DFT results

Crystal & Symmetry & Case & Functional & PBEsol rms displacement of Ag along one axis at 298 K [Å] \\
\hline
BaAg2S2 & P-3m1 & element: Ag & PBEsol, harmonic & 0.144 \\